Relaxed structures from a DFT study of these cases:
- the reaction Hf(acnac)2* + Cl* + Hacnac(g) → Hf(acnac)3* + HCl(g) (acnac = 4-iminopent-2-en-2-olate) at a top Hf atom (originally bonded to 4 O and 3 Cl) on chlorinated monoclinic HfO2(-111), with 9.2 Cl per nm²
- the reaction Hf(acnac)3* + Cl* → Hf vacancy + HfCl(acnac)3(g) (acnac = 4-iminopent-2-en-2-olate) at a top Hf atom (originally bonded to 4 O and 3 Cl) on chlorinated monoclinic HfO2(-111), with 9.2 Cl per nm²
- the reaction Hf* + 4 Cl* → Hf vacancy + HfCl4(g) at a top Hf atom (originally bonded to 4 O and 3 Cl) on chlorinated monoclinic HfO2(-111), with 9.2 Cl per nm²
- the reaction Hf* + 4 Cl* + 3 Hacnac(g) → Hf vacancy + HfCl(acnac)3(g) + 3 HCl(g) (acnac = 4-iminopent-2-en-2-olate) at a top Hf atom (originally bonded to 4 O and 3 Cl) on chlorinated monoclinic HfO2(-111), with 9.2 Cl per nm²
- a top Hf atom (originally bonded to 4 O and 3 Cl) carrying 2 acnac (the surface has 2 Cl fewer; acnac = 4-iminopent-2-en-2-olate) on chlorinated monoclinic HfO2(-111), with 9.2 Cl per nm²
- a top Hf atom (originally bonded to 4 O and 3 Cl) carrying 3 acnac (the surface has 3 Cl fewer; acnac = 4-iminopent-2-en-2-olate) on chlorinated monoclinic HfO2(-111), with 9.2 Cl per nm²

They can include metastable forms and reference structures, such as a clean host or a free molecule. Learned potentials proposed many of the starting structures, and made any amorphous part.

A slab (C15Cl21H24Hf36N3O63), relaxed in r2SCAN+rVV10 with the first 42 atoms held:
162
Lattice="11.8704 0 0 -4.9449 11.0328 0 0 0 30" pbc="T T F"
Cl 4.511 2.11 6
Cl -1.092 5.788 6.001
Cl 5.171 9.465 6
Cl -0.351 2.509 6.469
Cl 5.913 6.187 6.468
Cl 0.31 9.863 6.469
Cl 7.944 3.608 6.684
Cl 2.34 7.286 6.684
Cl -3.265 10.963 6.684
Cl 7.888 0.628 6.99
Cl 2.283 4.305 6.99
Cl -3.322 7.982 6.99
O 10.39 0.469 8.192
Hf 9.594 2.335 8.177
O 4.785 4.146 8.191
Hf 3.989 6.012 8.177
O -0.821 7.824 8.192
Hf -1.616 9.69 8.177
Hf 3.752 2.41 8.281
Hf -1.853 6.087 8.281
Hf 4.413 9.765 8.281
O 4.139 0.48 8.472
O -1.466 4.158 8.473
O 4.799 7.835 8.473
Hf 6.124 0.074 8.667
Hf 0.519 3.752 8.666
Hf 6.784 7.429 8.666
O 1.78 2.051 8.759
O 8.045 5.729 8.76
O 2.44 9.406 8.759
Hf 0.452 0.42 8.874
Hf 6.717 4.098 8.874
Hf 1.112 7.775 8.874
O 5.896 2.092 9.122
O 0.29 5.77 9.121
O 6.556 9.447 9.121
O -0.585 2.196 9.509
O 5.681 5.873 9.509
O 0.076 9.551 9.509
O 8.383 2.891 9.671
O 2.777 6.569 9.671
O -2.828 10.246 9.671
O 3.754 2.885 10.351
O -1.863 6.593 10.43
O 4.471 10.206 10.362
O 6.625 0.212 10.721
O 0.983 3.852 10.73
O 7.279 7.536 10.767
O 0.235 0.267 10.995
O 6.514 3.969 10.958
O 0.88 7.655 10.997
Hf 5.428 2.063 11.265
Hf -0.185 5.717 11.3
Hf 6.15 9.327 11.268
O 4.224 0.409 11.529
O -1.401 4.093 11.542
Hf 0.401 9.656 11.623
Hf -0.261 2.297 11.658
Hf 8.528 3.513 11.698
O 3.974 5.385 11.686
Hf 5.95 5.909 11.686
Hf 2.899 7.162 11.704
O 4.904 7.734 11.689
Hf -2.668 10.807 11.663
Hf 8.426 0.089 11.821
O 9.669 1.698 11.827
O -1.534 9.04 11.828
Hf 2.792 3.775 11.892
Hf -2.799 7.39 12.043
O 2.491 9.237 12.198
O 1.801 1.8 12.253
O 8.022 5.51 12.353
O 7.215 1.963 12.496
O 1.578 5.577 12.453
O -3.957 9.25 12.56
O 4.569 3.018 12.806
O 5.238 10.206 12.861
O -1.091 6.596 12.978
O 5.736 5.412 13.649
O -0.157 2.701 13.689
O 0.549 10.064 13.688
O 8.836 3.497 13.832
O 2.774 7.312 13.783
O -2.337 10.917 13.774
O 8.109 0.038 13.87
O 2.41 3.714 13.963
O 8.459 7.302 14.218
Hf 1.65 1.725 14.362
Hf 2.407 9.186 14.384
Hf 7.779 1.923 14.524
O 0.306 0.135 14.583
Hf 7.545 5.239 14.553
Hf 1.938 5.63 14.59
Hf -3.506 9.358 14.637
Hf 4.522 3.717 14.825
Hf 5.22 10.699 14.798
O 3.736 1.728 14.938
O -1.554 8.902 14.961
O 6.538 3.365 15.055
Hf -1.356 6.835 15.123
Hf -0.731 10.812 15.061
O 0.033 5.243 15.164
O 9.646 1.546 15.283
Hf -1.278 3.548 15.278
O 9.438 5.213 15.355
O 3.932 9.379 15.534
O 3.544 5.257 15.571
Cl 1.075 7.834 16.069
Cl 6.403 0.325 16.284
Cl 6.58 8.991 16.272
Cl 0.877 2.676 16.541
Cl 6.719 5.846 16.694
Cl -2.443 10.762 16.894
Cl 4.493 2.993 17.343
H 4.191 7.311 17.261
Cl 9.736 3.356 17.542
Cl -1.757 7.193 17.505
H 2.96 8.131 18.243
C 3.823 7.468 18.28
H 8.629 0.619 18.715
H 1.388 6.345 18.711
H 4.634 7.942 18.837
C 3.502 6.143 18.887
H 3.682 0.978 19.02
C 2.198 5.708 19.041
O 4.518 5.445 19.259
O 6.652 2.217 19.428
H -0.233 4.865 19.383
H -1.405 9.88 19.46
H 0.199 3.171 19.621
C 1.874 4.508 19.701
C 8.47 0.766 19.786
N 4.173 1.321 19.841
Hf 4.982 3.472 19.796
C 0.425 4.194 19.932
C 7.798 2.089 19.993
H -2.486 5.862 19.982
H 6.588 5.731 20.13
H 2.865 10.999 20.132
N 2.789 3.672 20.152
N 6.74 4.734 20.241
H 9.428 0.702 20.299
H -0.014 9.357 20.421
C -0.907 9.988 20.422
H 2.367 2.876 20.62
C 7.957 4.437 20.631
C 4.426 0.379 20.703
C 8.426 3.109 20.689
C 8.92 5.549 20.923
H 0.199 4.276 20.999
H 9.424 2.934 21.067
H -1.563 9.605 21.207
H 8.41 6.413 21.35
H -2.158 5.226 21.598
O 5.118 2.985 21.773
C 5.08 0.635 21.945
C 5.365 1.89 22.427
H 0.354 10.819 22.579
H 6.943 2.598 23.645
C 5.98 2.096 23.774
H 6.128 1.159 24.308
H 5.349 2.761 24.368

A slab (C15Cl21H24Hf36N3O63), relaxed in r2SCAN+rVV10 with the first 42 atoms held:
162
Lattice="11.8704 0 0 -4.9449 11.0328 0 0 0 30" pbc="T T F"
Cl 4.511 2.11 6
Cl -1.092 5.788 6.001
Cl 5.171 9.465 6
Cl -0.351 2.509 6.469
Cl 5.913 6.187 6.468
Cl 0.31 9.863 6.469
Cl 7.944 3.608 6.684
Cl 2.34 7.286 6.684
Cl -3.265 10.963 6.684
Cl 7.888 0.628 6.99
Cl 2.283 4.305 6.99
Cl -3.322 7.982 6.99
O 10.39 0.469 8.192
Hf 9.594 2.335 8.177
O 4.785 4.146 8.191
Hf 3.989 6.012 8.177
O -0.821 7.824 8.192
Hf -1.616 9.69 8.177
Hf 3.752 2.41 8.281
Hf -1.853 6.087 8.281
Hf 4.413 9.765 8.281
O 4.139 0.48 8.472
O -1.466 4.158 8.473
O 4.799 7.835 8.473
Hf 6.124 0.074 8.667
Hf 0.519 3.752 8.666
Hf 6.784 7.429 8.666
O 1.78 2.051 8.759
O 8.045 5.729 8.76
O 2.44 9.406 8.759
Hf 0.452 0.42 8.874
Hf 6.717 4.098 8.874
Hf 1.112 7.775 8.874
O 5.896 2.092 9.122
O 0.29 5.77 9.121
O 6.556 9.447 9.121
O -0.585 2.196 9.509
O 5.681 5.873 9.509
O 0.076 9.551 9.509
O 8.383 2.891 9.671
O 2.777 6.569 9.671
O -2.828 10.246 9.671
O 3.754 2.884 10.353
O -1.862 6.593 10.43
O 4.472 10.207 10.361
O 6.625 0.212 10.721
O 0.984 3.852 10.73
O 7.28 7.536 10.766
O 0.235 0.267 10.995
O 6.514 3.968 10.959
O 0.88 7.655 10.997
Hf 5.428 2.063 11.267
Hf -0.184 5.717 11.3
Hf 6.15 9.327 11.268
O 4.224 0.409 11.531
O -1.4 4.093 11.541
Hf 0.402 9.655 11.622
Hf -0.261 2.297 11.657
Hf 8.528 3.513 11.697
O 3.975 5.384 11.687
Hf 5.951 5.909 11.687
Hf 2.9 7.162 11.703
O 4.904 7.734 11.688
Hf -2.667 10.807 11.663
Hf 8.426 0.089 11.82
O 9.67 1.698 11.827
O -1.534 9.04 11.828
Hf 2.792 3.774 11.894
Hf -2.799 7.389 12.042
O 2.491 9.236 12.196
O 1.802 1.799 12.255
O 8.024 5.509 12.35
O 7.215 1.964 12.496
O 1.579 5.577 12.454
O -3.957 9.251 12.56
O 4.569 3.018 12.809
O 5.238 10.205 12.86
O -1.089 6.596 12.978
O 5.739 5.418 13.648
O -0.157 2.702 13.687
O 0.55 10.061 13.689
O 8.835 3.498 13.831
O 2.776 7.312 13.782
O -2.337 10.916 13.775
O 8.107 0.038 13.87
O 2.408 3.713 13.967
O 8.457 7.302 14.217
Hf 1.649 1.724 14.364
Hf 2.408 9.185 14.382
Hf 7.78 1.924 14.523
O 0.307 0.134 14.584
Hf 7.544 5.24 14.555
Hf 1.941 5.631 14.592
Hf -3.506 9.356 14.637
Hf 4.519 3.711 14.831
Hf 5.221 10.697 14.797
O 3.733 1.726 14.94
O -1.555 8.9 14.96
O 6.536 3.365 15.054
Hf -1.352 6.835 15.121
Hf -0.733 10.81 15.061
O 0.037 5.243 15.167
O 9.649 1.543 15.275
Hf -1.279 3.549 15.271
O 9.441 5.216 15.347
O 3.932 9.38 15.534
O 3.548 5.259 15.57
Cl 1.078 7.838 16.068
Cl 6.402 0.329 16.285
Cl 6.582 8.991 16.274
Cl 0.863 2.667 16.543
Cl 6.729 5.84 16.701
Cl -2.427 10.76 16.904
Cl 4.477 2.994 17.349
H 4.256 7.324 17.258
Cl 9.697 3.35 17.52
Cl -1.753 7.186 17.506
H 3.038 8.18 18.219
C 3.882 7.495 18.271
H 8.549 0.672 18.57
H 1.414 6.444 18.652
H 4.698 7.948 18.837
C 3.513 6.181 18.873
H 4.196 0.806 19.049
C 2.198 5.777 18.986
H -0.261 4.915 19.147
O 4.504 5.459 19.28
O 6.576 2.225 19.433
H 0.117 3.253 19.615
C 1.823 4.561 19.591
C 8.413 0.769 19.651
H -1.574 9.915 19.692
Hf 4.921 3.487 19.82
C 0.36 4.301 19.798
N 4.14 1.339 19.912
C 7.749 2.081 19.936
N 2.698 3.676 20.016
H 2.82 10.983 19.972
H 9.384 0.683 20.135
H -2.514 5.823 20.074
H 6.511 5.699 20.347
H 2.233 2.876 20.434
N 6.676 4.699 20.375
C 8.407 3.077 20.635
C 7.916 4.396 20.687
C -1.82 10.293 20.683
H 0.098 4.533 20.835
H -2.908 10.27 20.795
C 3.625 0.66 20.894
H 9.425 2.897 20.951
C 8.879 5.5 21.005
H 8.369 6.36 21.442
H -1.408 9.62 21.437
H -2.209 5.162 21.683
O 4.798 3.148 21.834
C 3.507 1.207 22.208
C 4.105 2.375 22.615
H 2.999 0.611 22.954
C 4.032 2.835 24.037
H 3.591 3.834 24.069
H 5.044 2.923 24.439
H 3.45 2.16 24.66

A slab (C15Cl21H24Hf36N3O63), relaxed in r2SCAN+rVV10 with the first 42 atoms held:
162
Lattice="11.8704 0 0 -4.9449 11.0328 0 0 0 30" pbc="T T F"
Cl 4.511 2.11 6
Cl -1.092 5.788 6.001
Cl 5.171 9.465 6
Cl -0.351 2.509 6.469
Cl 5.913 6.187 6.468
Cl 0.31 9.863 6.469
Cl 7.944 3.608 6.684
Cl 2.34 7.286 6.684
Cl -3.265 10.963 6.684
Cl 7.888 0.628 6.99
Cl 2.283 4.305 6.99
Cl -3.322 7.982 6.99
O 10.39 0.469 8.192
Hf 9.594 2.335 8.177
O 4.785 4.146 8.191
Hf 3.989 6.012 8.177
O -0.821 7.824 8.192
Hf -1.616 9.69 8.177
Hf 3.752 2.41 8.281
Hf -1.853 6.087 8.281
Hf 4.413 9.765 8.281
O 4.139 0.48 8.472
O -1.466 4.158 8.473
O 4.799 7.835 8.473
Hf 6.124 0.074 8.667
Hf 0.519 3.752 8.666
Hf 6.784 7.429 8.666
O 1.78 2.051 8.759
O 8.045 5.729 8.76
O 2.44 9.406 8.759
Hf 0.452 0.42 8.874
Hf 6.717 4.098 8.874
Hf 1.112 7.775 8.874
O 5.896 2.092 9.122
O 0.29 5.77 9.121
O 6.556 9.447 9.121
O -0.585 2.196 9.509
O 5.681 5.873 9.509
O 0.076 9.551 9.509
O 8.383 2.891 9.671
O 2.777 6.569 9.671
O -2.828 10.246 9.671
O 3.753 2.885 10.351
O -1.864 6.594 10.43
O 4.472 10.207 10.361
O 6.625 0.212 10.721
O 0.983 3.851 10.73
O 7.28 7.535 10.767
O 0.235 0.267 10.995
O 6.515 3.97 10.958
O 0.879 7.655 10.997
Hf 5.428 2.063 11.265
Hf -0.185 5.717 11.3
Hf 6.152 9.327 11.268
O 4.224 0.409 11.529
O -1.4 4.093 11.54
Hf 0.401 9.657 11.623
Hf -0.261 2.297 11.659
Hf 8.528 3.513 11.697
O 3.974 5.385 11.687
Hf 5.949 5.909 11.687
Hf 2.899 7.162 11.703
O 4.903 7.734 11.687
Hf -2.668 10.807 11.665
Hf 8.426 0.088 11.819
O 9.67 1.698 11.828
O -1.534 9.039 11.826
Hf 2.792 3.774 11.892
Hf -2.799 7.392 12.044
O 2.49 9.237 12.197
O 1.801 1.799 12.256
O 8.022 5.511 12.354
O 7.216 1.965 12.495
O 1.578 5.577 12.453
O -3.956 9.25 12.561
O 4.57 3.02 12.805
O 5.235 10.203 12.859
O -1.091 6.594 12.979
O -0.157 2.704 13.69
O 5.736 5.416 13.65
O 0.549 10.063 13.69
O 8.838 3.5 13.831
O 2.774 7.312 13.782
O -2.335 10.916 13.772
O 8.108 0.039 13.869
O 2.41 3.714 13.964
O 8.461 7.302 14.222
Hf 1.652 1.722 14.366
Hf 2.405 9.186 14.382
Hf 7.78 1.925 14.521
O 0.303 0.135 14.577
Hf 7.547 5.24 14.551
Hf 1.939 5.63 14.589
Hf -3.501 9.361 14.645
Hf 4.522 3.718 14.824
Hf 5.219 10.698 14.795
O 3.737 1.729 14.932
O 6.54 3.369 15.05
O -1.548 8.898 14.956
Hf -1.355 6.834 15.12
Hf -0.733 10.814 15.065
O 0.034 5.243 15.163
O 9.648 1.546 15.278
Hf -1.278 3.547 15.275
O 9.438 5.213 15.36
O 3.929 9.382 15.535
O 3.542 5.256 15.575
Cl 1.08 7.833 16.071
Cl 6.406 0.326 16.284
Cl 6.573 8.988 16.268
Cl 0.869 2.677 16.543
Cl 6.722 5.846 16.698
Cl -2.464 10.762 16.869
Cl 4.509 2.98 17.327
H 4.19 7.308 17.276
Cl 9.712 3.344 17.537
Cl -1.746 7.196 17.507
C 3.829 7.481 18.294
H 2.979 8.16 18.254
H 8.579 0.591 18.734
H 1.37 6.411 18.752
H 4.651 7.942 18.844
C 3.48 6.167 18.908
C 2.171 5.758 19.072
H -0.264 4.872 19.304
O 4.484 5.443 19.274
H -0.217 9.998 19.327
O 6.592 2.174 19.479
H 0.169 3.187 19.605
C 1.835 4.535 19.684
C 8.432 0.746 19.806
Hf 4.932 3.46 19.775
H -2.536 5.82 19.832
C 0.383 4.22 19.887
H -1.848 10.124 19.936
O 4.141 1.484 19.996
C 7.754 2.065 20.009
N 2.741 3.676 20.105
H 6.543 5.709 20.069
N 6.69 4.717 20.222
C -0.8 10.175 20.236
H 2.838 10.977 20.167
H 9.399 0.694 20.304
H 2.313 2.844 20.498
C 7.924 4.43 20.579
C 8.397 3.107 20.661
C 4.465 0.509 20.755
C 8.894 5.552 20.798
H 0.132 4.337 20.946
H 9.411 2.948 21.002
H -0.582 9.389 20.958
H 8.396 6.438 21.195
H -2.168 5.258 21.466
N 5.158 3.084 21.933
C 5.061 0.683 21.999
H 5.409 3.877 22.512
C 5.326 1.942 22.571
H 0.323 10.839 22.598
H 6.916 1.685 23.962
C 5.86 1.963 23.976
H 5.776 2.955 24.42
H 5.339 1.243 24.607

A slab (C15Cl21H24Hf36N3O63), relaxed in r2SCAN+rVV10 with the first 42 atoms held:
162
Lattice="11.8704 0 0 -4.9449 11.0328 0 0 0 30" pbc="T T F"
Cl 4.511 2.11 6
Cl -1.092 5.788 6.001
Cl 5.171 9.465 6
Cl -0.351 2.509 6.469
Cl 5.913 6.187 6.468
Cl 0.31 9.863 6.469
Cl 7.944 3.608 6.684
Cl 2.34 7.286 6.684
Cl -3.265 10.963 6.684
Cl 7.888 0.628 6.99
Cl 2.283 4.305 6.99
Cl -3.322 7.982 6.99
O 10.39 0.469 8.192
Hf 9.594 2.335 8.177
O 4.785 4.146 8.191
Hf 3.989 6.012 8.177
O -0.821 7.824 8.192
Hf -1.616 9.69 8.177
Hf 3.752 2.41 8.281
Hf -1.853 6.087 8.281
Hf 4.413 9.765 8.281
O 4.139 0.48 8.472
O -1.466 4.158 8.473
O 4.799 7.835 8.473
Hf 6.124 0.074 8.667
Hf 0.519 3.752 8.666
Hf 6.784 7.429 8.666
O 1.78 2.051 8.759
O 8.045 5.729 8.76
O 2.44 9.406 8.759
Hf 0.452 0.42 8.874
Hf 6.717 4.098 8.874
Hf 1.112 7.775 8.874
O 5.896 2.092 9.122
O 0.29 5.77 9.121
O 6.556 9.447 9.121
O -0.585 2.196 9.509
O 5.681 5.873 9.509
O 0.076 9.551 9.509
O 8.383 2.891 9.671
O 2.777 6.569 9.671
O -2.828 10.246 9.671
O 3.762 2.919 10.372
O -1.835 6.603 10.402
O 4.433 10.264 10.37
O 6.607 0.206 10.731
O 1.009 3.866 10.738
O 7.303 7.548 10.757
O 0.218 0.276 10.986
O 6.499 3.965 10.988
O 0.881 7.659 10.983
Hf 6.122 9.346 11.249
Hf 5.441 2.044 11.253
Hf -0.158 5.725 11.282
O 4.87 7.756 11.442
O 4.189 0.421 11.467
O -1.39 4.075 11.488
Hf -0.283 2.301 11.636
Hf 0.369 9.672 11.637
Hf 8.538 3.481 11.676
Hf 5.995 5.975 11.682
Hf 2.932 7.197 11.702
Hf -2.688 10.833 11.673
Hf 8.376 0.066 11.9
O 9.676 1.662 11.864
Hf 2.781 3.776 11.918
O 4.039 5.368 11.869
O -1.548 9.056 11.857
Hf -2.786 7.401 12.002
O 1.736 1.816 12.286
O 8.137 5.456 12.278
O 2.385 9.213 12.271
O 7.217 1.94 12.489
O 1.622 5.619 12.483
O -3.973 9.277 12.521
O 4.503 2.87 12.867
O -1.052 6.571 12.91
O 5.101 10.106 12.859
O 6.139 6.258 13.603
O -0.178 2.824 13.708
O 0.49 10.266 13.698
O 8.856 3.492 13.81
O 3.19 7.336 13.765
O -2.345 10.993 13.797
O 7.959 0.036 13.983
O 2.386 3.704 14.002
O -3.248 7.349 14.147
Hf 1.515 1.689 14.406
Hf 7.706 5.375 14.415
O 0.195 0.087 14.469
Hf 7.718 1.99 14.548
Hf 2.226 5.758 14.53
Hf 2.217 9.049 14.462
O 6.469 3.692 14.584
Hf -3.528 9.378 14.582
Hf 4.447 3.42 14.829
O 0.903 7.405 14.765
Hf 5.073 10.568 14.784
O -1.533 8.967 14.891
Hf -1.106 7.015 14.985
O 9.642 1.472 15.12
O -2.122 5.266 15.126
Hf -1.401 3.391 15.219
Hf -0.742 10.811 15.179
O 3.398 1.741 15.323
O 3.803 5.118 15.527
O 3.741 9.348 15.619
Cl 6.45 8.767 15.986
Cl 5.944 1.531 16.293
Cl 0.485 5.082 16.257
Cl 0.323 2.109 16.681
Cl 0.857 9.568 16.715
Cl 6.777 5.797 16.788
Cl -2.699 10.545 16.868
Cl 8.694 3.198 17.013
Cl -1.775 7.247 17.366
H 3.545 1.969 18.007
H 5.264 10.39 18.012
H 3.554 10.803 18.354
O 5.085 7.965 18.55
H 0.43 7.162 18.742
C 4.425 10.239 18.692
O 4.865 4.007 18.831
H 8.164 7.311 18.752
C 4.128 8.772 18.826
H 2.943 5.115 18.922
C 4.011 1.815 18.982
N 3.379 6.029 18.981
H 4.345 0.78 19.066
Hf 5.597 5.98 19.074
C 5.123 2.795 19.198
C 2.514 6.99 19.228
C 2.884 8.346 19.255
H 0.886 5.588 19.414
C 1.072 6.66 19.469
N 7.429 7.29 19.459
H -2.429 8.893 19.519
H 2.118 9.084 19.451
H 3.233 1.991 19.731
H 9.219 2.399 19.728
H 4.728 10.627 19.67
C 6.311 2.415 19.777
N 7.208 4.625 19.88
H 6.466 1.371 20.013
H -3.54 10.168 20.031
C 7.345 3.335 20.062
H 8.048 5.13 20.141
C -3.147 9.179 20.287
C 7.582 8.208 20.367
H 0.775 7.02 20.457
C 8.643 2.783 20.574
O 5.308 6.505 21.009
H 9.236 3.551 21.072
H 8.474 1.954 21.262
H -2.645 9.272 21.252
C 6.683 8.363 21.468
C 5.64 7.519 21.753
H 6.885 9.167 22.163
H 3.76 7.88 22.663
C 4.792 7.693 22.972
H 4.79 6.766 23.551
H 5.137 8.512 23.6

A slab (C15Cl21H24Hf36N3O63), relaxed in r2SCAN+rVV10 with the first 42 atoms held:
162
Lattice="11.8704 0 0 -4.9449 11.0328 0 0 0 30" pbc="T T F"
Cl 4.511 2.11 6
Cl -1.092 5.788 6.001
Cl 5.171 9.465 6
Cl -0.351 2.509 6.469
Cl 5.913 6.187 6.468
Cl 0.31 9.863 6.469
Cl 7.944 3.608 6.684
Cl 2.34 7.286 6.684
Cl -3.265 10.963 6.684
Cl 7.888 0.628 6.99
Cl 2.283 4.305 6.99
Cl -3.322 7.982 6.99
O 10.39 0.469 8.192
Hf 9.594 2.335 8.177
O 4.785 4.146 8.191
Hf 3.989 6.012 8.177
O -0.821 7.824 8.192
Hf -1.616 9.69 8.177
Hf 3.752 2.41 8.281
Hf -1.853 6.087 8.281
Hf 4.413 9.765 8.281
O 4.139 0.48 8.472
O -1.466 4.158 8.473
O 4.799 7.835 8.473
Hf 6.124 0.074 8.667
Hf 0.519 3.752 8.666
Hf 6.784 7.429 8.666
O 1.78 2.051 8.759
O 8.045 5.729 8.76
O 2.44 9.406 8.759
Hf 0.452 0.42 8.874
Hf 6.717 4.098 8.874
Hf 1.112 7.775 8.874
O 5.896 2.092 9.122
O 0.29 5.77 9.121
O 6.556 9.447 9.121
O -0.585 2.196 9.509
O 5.681 5.873 9.509
O 0.076 9.551 9.509
O 8.383 2.891 9.671
O 2.777 6.569 9.671
O -2.828 10.246 9.671
O 3.769 2.921 10.36
O -1.882 6.593 10.427
O 4.455 10.283 10.385
O 6.623 0.2 10.73
O 0.995 3.853 10.728
O 7.29 7.548 10.763
O 0.235 0.268 10.996
O 6.495 3.984 10.966
O 0.881 7.65 10.996
Hf 5.463 2.007 11.227
Hf -0.203 5.716 11.285
Hf 6.12 9.366 11.283
O 4.849 7.766 11.398
O 4.206 0.405 11.484
O -1.419 4.085 11.511
Hf -0.272 2.286 11.602
Hf 5.982 5.979 11.572
Hf 8.506 3.505 11.725
Hf 2.918 7.198 11.706
Hf 0.392 9.652 11.654
Hf -2.672 10.802 11.694
O -1.549 9.034 11.837
Hf 8.397 0.096 11.927
O 9.667 1.703 11.863
Hf 2.785 3.77 11.909
O 4.063 5.369 11.852
Hf -2.788 7.406 12.07
O 1.786 1.813 12.28
O 2.457 9.217 12.256
O 7.932 5.517 12.411
O 1.585 5.576 12.449
O 7.217 1.978 12.469
O -3.954 9.256 12.593
O 4.509 2.858 12.804
O -1.105 6.536 12.936
O 5.169 10.183 12.892
O -0.147 2.743 13.607
O 3.041 7.256 13.746
O 0.495 10.066 13.651
O -2.304 10.976 13.814
O 8.842 3.562 13.855
O 8.022 0.083 14.001
O 2.523 3.732 14.028
Cl 5.792 6.774 13.973
O -3.2 7.322 14.268
Hf 1.539 1.682 14.4
Hf 1.909 5.72 14.503
Hf 2.242 9.036 14.453
O 0.25 0.119 14.577
Hf 7.61 1.987 14.634
Hf 4.534 3.161 14.749
O 6.46 3.836 14.658
Hf 7.811 5.382 14.655
Hf -3.43 9.377 14.706
Hf 5.106 10.68 14.845
O 5.671 1.432 14.926
O 0.102 5.069 14.975
O 0.922 7.481 14.984
O -1.466 8.93 15.013
Hf -1.276 3.5 15.065
Hf -1.072 6.91 15.117
Hf -0.646 10.89 15.159
O 9.658 1.6 15.277
O 3.3 1.73 15.452
O 3.85 9.306 15.524
O -2.282 5.201 15.552
Cl 3.713 5.177 16.221
Cl 6.548 8.973 16.257
Cl 0.464 2.562 16.633
Cl 1.082 9.999 16.692
Cl 7.035 5.846 16.933
Cl -2.577 10.558 16.94
Cl 7.65 2.363 17.173
Cl -0.978 7.061 17.54
H 3.909 8.639 17.632
H 2.309 4.021 18.685
C 3.923 8.766 18.719
H 5.514 4.059 18.801
H 6.061 10.37 18.814
H 7.802 4.583 18.888
C 3.926 10.231 19.035
H 3.648 5.115 19.078
H 3.038 8.278 19.131
H 4.823 8.276 19.092
C 5.16 10.915 19.057
N 5.299 3.131 19.157
H 2.004 10.198 19.287
N 2.79 10.84 19.299
H 0.482 1.198 19.35
C 3.119 4.217 19.392
H -0.29 2.797 19.514
C 4.032 3.031 19.494
H 8.717 6.425 19.513
C 10.215 1.159 19.576
H -1.238 9.696 19.633
Hf 7.097 1.887 19.718
C -0.309 1.758 19.845
N 7.754 4.06 19.762
O 9.21 1.876 19.929
O 5.46 0.619 19.996
C 3.457 1.829 19.964
C 4.175 0.67 20.128
H 2.392 1.816 20.142
H 2.656 4.398 20.365
C -1.431 10.401 20.448
C 8.791 6.112 20.553
H -2.507 10.507 20.572
C 8.229 4.737 20.765
H -2.025 6.126 20.839
H -0.133 1.758 20.926
H 8.277 6.834 21.191
H -0.993 9.978 21.355
O 7.062 2.225 21.695
C 8.24 4.229 22.102
C 7.67 3.053 22.505
H 8.69 4.854 22.862
C 7.671 2.62 23.934
H 8.193 1.665 24.021
H 6.643 2.451 24.264
H 8.146 3.351 24.584
